Simulation summary

| Compound | System | Theory | Remark | Result |
|---|---|---|---|---|
| shorted MIM capacitor with a wurtzite Al0.67Sc0.33N(0001) dielectric and Pt(111) electrodes | 8 cation planes thick, ordered alloy with zigzag chains of the rarer cation, fcc Pt strained to fit the film, abrupt single-domain model, with 1/3 N removed and 1/3 O added for each outermost cation at its top interface, at the bottom electrode | spin-polarized r²SCAN+rVV10 on geometries relaxed without spin | the same calculation in r2SCAN+rVV10 missed its lab check; includes any change in the interface's bonding | Φ_n(P away from electrode) − Φ_n(P toward electrode) -0.41 eV |
| shorted AlN thin-film capacitor (wurtzite structure, (0001) orientation) with WN(0001) electrodes terminated by nitrogen | film thickness 8 cation planes, NiAs-structured WN strained in-plane to match the film, atomically sharp interfaces, single-domain state | RPBE on r²SCAN+rVV10 geometries | the same calculation in r2SCAN+rVV10 missed its lab check; an electrode reconstructed; sensitive to spin; includes any change in the interface's bonding | Φ_n(P away from electrode) − Φ_n(P toward electrode) -0.08 eV |
| a shorted capacitor of polar (Pca21) Hf0.5Zr0.5O2 (111) between Pt(111) electrodes | 6 cation planes thick, ordered alloy, fcc Pt strained to fit the film, abrupt single-domain model, polarization counted from cubic fluorite | LDA on r²SCAN+rVV10 geometries | the same calculation in r2SCAN+rVV10 missed its lab check; an electrode reconstructed; includes any change in the interface's bonding | Φ_n(P away from electrode) − Φ_n(P toward electrode) -0.01 eV |
| MFM capacitor at V = 0 (film: Pca21 Hf0.5Zr0.5O2 (001), both electrodes: Mo (110)) | 8 cation planes thick, ordered alloy, bcc Mo strained to fit the film, abrupt single-domain model, polarization counted from cubic fluorite, with 1/2 H added for each outermost cation at its top interface, at the top electrode | PBEsol with a finer k-mesh on r²SCAN+rVV10 geometries | the same calculation in r2SCAN+rVV10 missed its lab check; includes any change in the interface's bonding | Φ_n(P away from electrode) − Φ_n(P toward electrode) -0.23 eV |
| (0001)-oriented wurtzite-type Al0.67Sc0.33N between Re(0001) electrodes at zero bias | film thickness 8 cation layers, ordered zigzag chains of the minor cation, hcp Re constrained to the film's in-plane lattice, abrupt junctions, one domain | RPBE on r²SCAN+rVV10 geometries | the same calculation in r2SCAN+rVV10 missed its lab check; includes any change in the interface's bonding | Φ_n(P away from electrode) − Φ_n(P toward electrode) -0.13 eV |
| shorted MIM capacitor with a wurtzite AlN(0001) dielectric and W(110) electrodes | 6-cation-layer monodomain film, abrupt interfaces, body-centered cubic tungsten strained to match | LDA on r²SCAN+rVV10 geometries | the same calculation in r2SCAN+rVV10 missed its lab check; the film is so thin that its interfaces distort its middle; includes any change in the interface's bonding | Φ_n(P away from electrode) − Φ_n(P toward electrode) -0.82 eV |
| hexagonal wurtzite GaN(0001) slab between the N-terminated (111) surfaces of two TiN electrodes shorted together | single-domain film of 8 cation layers, sharp interfaces, rocksalt TiN electrodes strained to the film lattice | PBEsol on r²SCAN+rVV10 geometries | the same calculation in r2SCAN+rVV10 missed its lab check; the electrode is strained by up to 6.6%; an electrode reconstructed; sensitive to the k-mesh; includes any change in the interface's bonding | Φ_n(P away from electrode) − Φ_n(P toward electrode) 0.11 eV |
| a shorted capacitor of wurtzite Al0.75Y0.25N (0001) between Nb-ended NbN(111) electrodes | 8 cation planes thick, ordered alloy with zigzag chains of the rarer cation, rock-salt NbN strained to fit the film, abrupt single-domain model | PBEsol on r²SCAN+rVV10 geometries | the same calculation in r2SCAN+rVV10 missed its lab check; the electrode is strained by up to 7.4%; an electrode reconstructed; includes any change in the interface's bonding | Φ_n(P away from electrode) − Φ_n(P toward electrode) -0.27 eV |
| a shorted capacitor of wurtzite AlN (0001) between Ru(0001) electrodes | 12 cation planes thick, hcp Ru strained to fit the film, abrupt single-domain model | TASK on r²SCAN+rVV10 geometries | the same calculation in r2SCAN+rVV10 missed its lab check; sensitive to the k-mesh; includes any change in the interface's bonding | Φ_n(P away from electrode) − Φ_n(P toward electrode) -0.14 eV |
| short-circuited metal-ferroelectric-metal capacitor of P4mm KNbO3(001) with IrO2-terminated SrIrO3(001) as the metal | ferroelectric thickness 17 cation layers, KO terminal planes, cubic perovskite SrIrO3 contacts strained to match the film, ideally abrupt interfaces, one domain | PBEsol on r²SCAN+rVV10 geometries | the same calculation in r2SCAN+rVV10 missed its lab check; sensitive to spin; a band edge may be pinned at the Fermi level; includes any change in the interface's bonding | Φ_n(P away from electrode) − Φ_n(P toward electrode) 0.84 eV |
| shorted MIM capacitor with a wurtzite AlN(0001) dielectric and Rh(001) electrodes | 8 cation layers, fcc rhodium pseudomorphic to the film, single ferroelectric domain, abrupt junctions | RPBE on r²SCAN+rVV10 geometries | the same calculation in r2SCAN+rVV10 missed its lab check; includes any change in the interface's bonding | Φ_n(P away from electrode) − Φ_n(P toward electrode) 0.07 eV |
| MFM capacitor at V = 0 (film: Pca21 Hf0.5Zr0.5O2 (111), both electrodes: Ru (0001)) | hcp ruthenium strained onto a cation-ordered film of 10 cation planes, sharp-interface monodomain model, polarization relative to the cubic CaF₂-type structure | r²SCAN+rVV10 | this method missed its lab check; includes any change in the interface's bonding | Φ_n(P away from electrode) − Φ_n(P toward electrode) -0.24 eV; n-type Schottky barrier shift for P away from the electrode relative to P toward it, rescaled to a thick ferroelectric layer -0.22 eV; effective screening length λ_eff -0.031 Å |
| short-circuited metal-ferroelectric-metal capacitor of P4mm BaTiO3(001) with SrO-terminated SrRuO3(001) as the metal | 17-cation-layer film, TiO2 termination, biaxial epitaxial strain of -1%, SrRuO3 (cubic perovskite) strained to the film lattice, abrupt monodomain model | PBEsol with a finer k-mesh on r²SCAN+rVV10 geometries | the same calculation in r2SCAN+rVV10 missed its lab check; sensitive to spin; a band edge is near the Fermi level in r2SCAN+rVV10, so carriers may spill into the film; includes any change in the interface's bonding | Φ_n(P away from electrode) − Φ_n(P toward electrode) 0.89 eV |
| ZrO2(001) thin-film capacitor (polar Pca21 phase, NiO2-terminated LaNiO3(001) electrodes, short-circuited) | 8 cation planes thick, cubic perovskite LaNiO3 strained to fit the film, abrupt single-domain model, polarization counted from cubic fluorite | LDA on r²SCAN+rVV10 geometries | the same calculation in r2SCAN+rVV10 missed its lab check; the electrode is strained by up to 5.7%; an electrode reconstructed; carriers spilled into the film in r2SCAN+rVV10, so barriers and fields reflect a pinned band edge, not the interface; includes any change in the interface's bonding | Φ_n(P away from electrode) − Φ_n(P toward electrode) 0.21 eV |
| short-circuited metal-ferroelectric-metal capacitor of P4mm BaTiO3(001) with LaO-terminated LaNiO3(001) as the metal | ferroelectric thickness 17 cation layers, TiO2 terminal planes, cubic perovskite LaNiO3 contacts strained to match the film, ideally abrupt interfaces, one domain | PBEsol on r²SCAN+rVV10 geometries | the same calculation in r2SCAN+rVV10 missed its lab check; carriers spilled into the film in r2SCAN+rVV10, so barriers and fields reflect a pinned band edge, not the interface; includes any change in the interface's bonding | Φ_n(P away from electrode) − Φ_n(P toward electrode) 0.84 eV |
| short-circuited metal-ferroelectric-metal capacitor of P4mm PbTiO3(001) with SrO-terminated SrRuO3(001) as the metal | ferroelectric thickness 21 cation layers, TiO2 terminal planes, cubic perovskite SrRuO3 contacts strained to match the film, ideally abrupt interfaces, one domain | PBEsol on r²SCAN+rVV10 geometries | the same calculation in r2SCAN+rVV10 missed its lab check; sensitive to spin; carriers spilled into the film in r2SCAN+rVV10, so barriers and fields reflect a pinned band edge, not the interface; includes any change in the interface's bonding | Φ_n(P away from electrode) − Φ_n(P toward electrode) 1.46 eV |